According to ωB97X-D3(BJ), the gas-phase ligand exchange Pt(MeCp)(CH3)3 + SiH2Cl2 → Pt(MeCp)(CH3)2Cl + SiH2ClCH3 has a ΔS_r(T = 298 K, P = 1 bar) of -2.0 J/(mol K) and a ZPE correction to ΔH_rxn of 0.0 kJ/mol.

At the ωB97X-D3(BJ) level, the gas-phase abstraction MoHCp(CO)3 + H → MoCp(CO)3 + H2 shows a ΔS_r(T = 298 K, P = 1 bar) of 31.3 J/(mol K) and a ZPE correction to ΔH_rxn of 4.6 kJ/mol.